Simulation summary

compound; symmetry; case; functional; remark; net spin moment of the cell [μB]; largest spin moment on one atom [μB]
orthorhombic magnesium germanium nitride; Pna2₁; Be substituting for Ge (Be(Ge)), 1 in 8; r²SCAN; -; 2; 0.341
ordered Mg₀.₅Cd₀.₅Se₀.₇₅Te₀.₂₅; C2; Cu substituting for Cd (Cu(Cd)), 12.5% Cu; r2SCAN+rVV10; -; 1; 0.347
Be2BO3F; R-3c; Si substituting for B, 1 in 6; r2SCAN+D3(BJ); -; 1; 0.133
Ba4SrAu; P21/m; Ga substituting for Au, 1 in 4; r2SCAN+D3(BJ)-ATM; doubtful: the moment doesn't fit the electron count, so bands are partly filled on this k-mesh; 1.655; 0.145